According to CCSD(T)//ωB97X-D3(BJ), the gas-phase dissociative electron attachment e⁻ + AuMe3(PMe3) → AuMe2(PMe3) + CH3⁻ (remark: not checked against measurements) has a 0 K thermochemical limit for the reaction of 2.44 eV.
At the ωB97M-V//ωB97X-D3(BJ) level, the gas-phase dissociative electron attachment e⁻ + Sc(NH2)(OiPr)2 → Sc(OiPr)2⁻ + NH2 (remark: not checked against measurements) shows a 0 K thermochemical limit for the reaction of 3.56 eV.
At the r2SCAN-D4//ωB97X-D3(BJ) level, the gas-phase dissociative electron attachment e⁻ + Ge(NH2)(dmamp) → Ge(NH2) + dmamp⁻ (dmamp: 1-dimethylamino-2-methyl-2-propoxo) (remark: not checked against measurements) shows a 0 K thermochemical limit for the reaction of 2.10 eV.
According to ωB97M-V//ωB97X-D3(BJ), the gas-phase dissociative electron attachment e⁻ + PdH(hfac) → Pd(hfac)⁻ + H (hfac: hexafluoroacetylacetonato) (remark: not checked against measurements) has a 0 K thermochemical limit for the reaction of 0.27 eV.